Calculated properties

Crystal; Space group; System; Functional; Remark; Result
α-Si₃N₄; -; substitutional H impurity at the N site, Wyckoff 2a site, 3-fold coordinated by Si, mean neighbour distance 1.73 Å; r²SCAN; -; "number of unpaired spins in charge state +2 0.0; number of unpaired spins in charge state 0 0.0; number of unpaired spins in charge state -1 1; number of unpaired spins in charge state -2 0.0; number of unpaired spins in charge state -4 0.0; local magnetic moment on the H atom in charge state -1, within its PAW sphere 0.01 Bohr magnetons"
gaseous CrO2(OH)⁻; -; triplet, anion of: hydroxodioxochromium; PBE0-D3(BJ)//ωB97X-D3(BJ); the singlet is spin-contaminated, so the true gap may differ much; singlet–triplet electronic energy gap (ES − ET) 0.28 eV
WC; P-6m2; Ni migration by the vacancy mechanism, on C's site, paired with a vacancy of C; optB86b-vdW on r²SCAN geometries; "not checked against measurements; activation energies built on it missed their lab check"; "migration barrier within the (001) plane 2.32 eV; upper bound on the barrier to 3D long-range migration, Em 4.62 eV; highest saddle-point energy for solute jumps, relative to the most stable solute–vacancy pair 0.08 eV"
the reaction NiCl2* + SiCl3* → NiCl* + SiCl4* on Ni/Si-terminated NiSi(111); -; -; harmonic transition-state theory on optB88-vdW//rev-vdW-DF2; "the same calculation in rev-vdW-DF2 missed its lab check on barriers; a lower minimum lies just before the saddle; further bonds break past the saddle"; "base-10 logarithm of the per-site forward rate constant in s⁻¹ at 200 °C and unit coverages 5.0; base-10 logarithm of the per-site forward rate constant in s⁻¹ at 300 °C and unit coverages 6.5; base-10 logarithm of the per-site forward rate constant in s⁻¹ at 400 °C and unit coverages 7.5"
a-Ga₂O₃; -; reaction Ga-O + H2O → Ga-OH + H-O of one molecule with one Ga-O bond, for one 1.89 Å Ga–O bond chosen for its low-energy transition state, attacked Ga coordinated by 5 O, leaving O by 3 Ga, Ga–O–Ga angles 103° and 118° to that bond; r²SCAN+rVV10; "barely checked against measurements; a learned potential made the glass; other bonds change too; probably about 0.2 eV too low, to judge by coupled cluster on molecules; the search is unsure in glasses with a metal; next to no barrier is left with zero-point energy"; reaction barrier measured from the molecule's most stable state beside the bond 0.00 eV
gaseous Te(SMe)2⁻; -; doublet, anion of: bis(methanethiolato)tellurium; ωB97X-D3(BJ); -; "central atom–ligand distance d(Te–S) 2.559 Å; θ(S–Te–S) 148 degrees"
YCd₃; Cmcm; r²SCAN geometry, c < a < b setting; r²SCAN + Boltzmann transport with a constant mean free path; not checked against measurements; "three-axis-averaged transverse orbital Δρ/ρ(0) at Bℓ = 100 T nm (ℓ the mean free path) 2.1 %; three-axis-averaged transverse orbital Δρ/ρ(0) at Bℓ = 1000 T nm (ℓ the mean free path) 56 %; three-axis-averaged longitudinal orbital magnetoresistance at Bλ = 100 T·nm 0.93 %; three-axis-averaged longitudinal orbital magnetoresistance at Bλ = 1000 T·nm 17 %"
polar orthorhombic (Pca21) HfO2 with In on 6.25% of the cation sites and Ta on 6.25% of the cation sites; -; stress-free, one quasi-random Hf28In2Ta2O64 cell, uniform polarization reversal through the tetragonal structure; r²SCAN+rVV10; -; "mean distance moved by the anions relative to the cations 0.570 Å; mean effective charge of an anion over its switching displacement -1.95 e"
clean MgO(100) surface; -; "surface Mg atom (bonded to 5 O, and to O of the adsorbate; level with the adsorbate-free surface's top heavy atom; one of 3 alike) beside intact adsorbed W(CO)6, adsorption density 0.71 nm⁻²"; HSE06 ΔSCF on r²SCAN+rVV10 geometries; its lab check passed, but had no case like this; Mg 2p3/2 binding energy shift relative to the substrate peak 0.66 eV
monoclinic HfO₂; -; substitutional Mn impurity at the Hf site, charge -2, spin 5/2, about C1 symmetry, nucleus: O with 3 Hf at 2.10 to 2.19 Å and 1 Mn at 2.22 Å, 2.22 Å from the atom with the most spin, mean of 2 alike; HSE; -; "¹⁷O principal hyperfine coupling constant (smallest in magnitude) -5.07 MHz; intermediate-magnitude principal value of the ¹⁷O hyperfine tensor -5.22 MHz; ¹⁷O HFC principal value Aii (greatest in magnitude) -8.05 MHz; core-polarization contribution to the ¹⁷O isotropic hyperfine coupling constant 0.42 MHz"
GaAs; -; substitutional Ge impurity at the Ga site, q = +1, defect density 1×10²⁰ cm⁻³, without phonon-carrier scattering; PBEsol (partly with r²SCAN force constants) + T-matrix and Boltzmann transport; "the same calculation in r2SCAN missed its lab check on dopants that give free carriers; the defect's scattering is probably a little low"; "avg. phonon-defect relaxation rate 1/τ_def (f = 0.5 THz) 0.0013 ns⁻¹; avg. phonon-defect relaxation rate 1/τ_def (f = 1 THz) 0.023 ns⁻¹; avg. phonon-defect relaxation rate 1/τ_def (f = 1.5 THz) 0.39 ns⁻¹; avg. phonon-defect relaxation rate 1/τ_def (f = 2 THz) 5.4 ns⁻¹; avg. phonon-defect relaxation rate 1/τ_def (f = 3 THz) 10 ns⁻¹; avg. phonon-defect relaxation rate 1/τ_def (f = 4 THz) 0.98 ns⁻¹"
dissociative electron ionisation of an isolated TiCl(NH₂)₃ molecule into Ti(NH₂)₃⁺, atomic chlorine and 2 outgoing electrons; -; -; ωB97M-V//ωB97X-D3(BJ); not checked against measurements; thermodynamic energy threshold E_thr at 0 K 10.87 eV
clean (0001) surface of ruthenium; -; "HfCl4 adsorbed on a full inhibitor layer of 1,2,4-triazole (bound by triazole → C2H3N3*; 3.8 per nm²), surface cell area 1.57 nm²"; transition-state theory on optB88-vdW//r²SCAN+rVV10; "not checked against measurements; with estimated vibrations"; "activation energy of non-dissociative desorption at 250 °C (Arrhenius) 2.28 eV; log10(k_des/s⁻¹) for molecular desorption at 150 °C -9.5; log10(k_des/s⁻¹) for molecular desorption at 250 °C -4.3; log10(k_des/s⁻¹) for molecular desorption at 350 °C -0.8"
gaseous CdCl2; -; name: cadmium dichloride; r²SCAN-D4//ωB97X-D3(BJ); this method's mean absolute error is over its lab check's limit; ionisation energy (vertical) 10.74 eV
gas-phase dissociative electron attachment e⁻ + Ti(OMe)2 → Ti(OMe)⁻ + OCH3; -; -; PBE0-D3(BJ)//ωB97X-D3(BJ); not checked against measurements; thermodynamic energy threshold E_thr at 0 K 4.16 eV
gaseous WOF4(AsH3)⁻; -; doublet, anion of: (arsine)tetrafluorooxotungsten; ωB97X-D3(BJ); -; "distance between the tungsten and oxygen atoms 1.692 Å; central atom–ligand distance d(W–F) 1.947 Å; distance between the tungsten and arsenic atoms 3.046 Å; minimum bond angle θ(As–W–F) 72 degrees; ∠(As–W–F)_max 77 degrees; As–W–O interatomic angle 177 degrees"